Computed values

Crystal, Space group, Method, Result, experiment
Co1 P1 Pd1, P4/nmm, DFT-r2SCAN, density 8.69 g/cm3; energy above the lowest-energy combination of other phases -60 meV per atom; total density of states (TDOS) at E_F 0.23 per eV per atom, -
La1 Mg4 Rh2, P42/mnm, DFT-r2SCAN, density 5.13 g/cm3; energy above the lowest-energy combination of other phases 16 meV per atom; cohesive energy (E_coh) 3.54 eV atom⁻¹; total density of states (TDOS) at E_F 0.36 per eV per atom, -
As2 Sn2 Zn1, R-3m, r2SCAN+rVV10, density 6.67 g/cm3; energy above the lowest-energy combination of other phases 148 meV per atom; cohesive energy (E_coh) 3.00 eV atom⁻¹; total density of states (TDOS) at E_F 0.26 per eV per atom, -
Cr11 Mo5, Pm, DFT (LDA), density 8.90 g/cm3; total density of states (TDOS) at E_F 0.728 per eV per atom, -
sodium zinc orthosilicate (Na2ZnSiO4), Pc, r2SCAN+rVV10, density 3.43 g/cm3; energy above the lowest-energy combination of other phases -18 meV per atom; cohesive energy (E_coh) 4.89 eV atom⁻¹, density = 3.4 g/cm³ (single crystal)
V2SnC MAX phase, P63/mmc, DFT-r2SCAN, density 7.12 g/cm3; energy above the lowest-energy combination of other phases 42 meV per atom; total density of states (TDOS) at E_F 0.63 per eV per atom, -
Sb4 Sc5 Te1, C2/m, r2SCAN+rVV10, density 5.54 g/cm3; energy above the lowest-energy combination of other phases 4 meV per atom; cohesive energy (E_coh) 4.67 eV atom⁻¹; total density of states (TDOS) at E_F 0.26 per eV per atom, -
O8 Rb3 Sc1 V2, P-3m1, DFT-r2SCAN, density 3.83 g/cm3; energy above the lowest-energy combination of other phases -26 meV per atom; cohesive energy (E_coh) 5.51 eV atom⁻¹, -
Cl2 Li5 N1, R-3m, optB86b-vdW, density 1.84 g/cm3; energy above the lowest-energy combination of other phases 0 meV per atom, -
wurtz-stannite Li2CdGeO4, -, DFT-r2SCAN, density 4.68 g/cm3; energy above the lowest-energy combination of other phases -17 meV per atom; cohesive energy (E_coh) 4.35 eV atom⁻¹, -
rock-salt scandium antimonide, Fm-3m, r2SCAN+rVV10, density 5.50 g/cm3; energy above the lowest-energy combination of other phases -199 meV per atom; cohesive energy (E_coh) 4.64 eV atom⁻¹; total density of states (TDOS) at E_F 0.15 per eV per atom, cohesive energy = 774 kJ/mol (heats of formation)
Nb2 Ta6 Ti1, P-3m1, DFT-r2SCAN, density 13.59 g/cm3; energy above the lowest-energy combination of other phases 24 meV per atom; cohesive energy (E_coh) 7.24 eV atom⁻¹; total density of states (TDOS) at E_F 1.26 per eV per atom, -
HfCoSi, Pnma, DFT-r2SCAN, density 10.25 g/cm3; energy above the lowest-energy combination of other phases -50 meV per atom; cohesive energy (E_coh) 6.06 eV atom⁻¹; total density of states (TDOS) at E_F 0.40 per eV per atom, -
Au1 Ga3 Mg2, P3m1, DFT-r2SCAN, density 6.78 g/cm3; energy above the lowest-energy combination of other phases 34 meV per atom; cohesive energy (E_coh) 2.82 eV atom⁻¹; total density of states (TDOS) at E_F 0.37 per eV per atom, -
lithium orthozirconate (Li4ZrO4), Cmcm, DFT-r2SCAN, density 3.19 g/cm3; energy above the lowest-energy combination of other phases 58 meV per atom; cohesive energy (E_coh) 5.18 eV atom⁻¹, "Li4ZrO4 (monoclinic, Cc): density = 3.86 g/cm³"
Ca2Pd2Bi, Fdd2, DFT-r2SCAN, density 6.97 g/cm3; energy above the lowest-energy combination of other phases 108 meV per atom; cohesive energy (E_coh) 3.66 eV atom⁻¹; total density of states (TDOS) at E_F 0.63 per eV per atom, -
Ag1 La2 Ni2, Cmmm, DFT-r2SCAN, density 7.62 g/cm3; energy above the lowest-energy combination of other phases -11 meV per atom; cohesive energy (E_coh) 4.29 eV atom⁻¹; total density of states (TDOS) at E_F 0.79 per eV per atom, -
Ca2CoSi2O7, P-421m, r2SCAN+U, density 3.33 g/cm3; energy above the lowest-energy combination of other phases 15 meV per atom, -
PbFCl-type zirconium oxysulfide, -, r2SCAN+rVV10, density 5.63 g/cm3; energy above the lowest-energy combination of other phases 8 meV per atom; cohesive energy (E_coh) 6.79 eV atom⁻¹, "ZrOS (cubic, P213): density = 4.87 g/cm³"
Al1 Cu1 Zr4, I422, DFT-r2SCAN, density 6.32 g/cm3; energy above the lowest-energy combination of other phases 28 meV per atom; cohesive energy (E_coh) 5.28 eV atom⁻¹; total density of states (TDOS) at E_F 0.68 per eV per atom, -
kesterite-type Cu2ZnSiTe4, -, r2SCAN+rVV10, density 5.80 g/cm3; energy above the lowest-energy combination of other phases 8 meV per atom; cohesive energy (E_coh) 3.31 eV atom⁻¹, "Cu2ZnSiTe4 (stannite, I-42m): density = 5.77 g/cm³ (300 K, X-ray)"
Ba1 Ge1 O6 W1, P312, DFT-r2SCAN, density 6.21 g/cm3; energy above the lowest-energy combination of other phases 82 meV per atom; cohesive energy (E_coh) 5.88 eV atom⁻¹, -
As3 Na1 Zn4, R-3m, r2SCAN+rVV10, density 5.32 g/cm3; energy above the lowest-energy combination of other phases -15 meV per atom; cohesive energy (E_coh) 2.47 eV atom⁻¹, -
clinobarylite (BaBe2Si2O7), -, DFT-r2SCAN, density 4.01 g/cm3; energy above the lowest-energy combination of other phases -40 meV per atom; cohesive energy (E_coh) 6.37 eV atom⁻¹, BaBe2Si2O7 (barylite): density = 4.027 g/cm³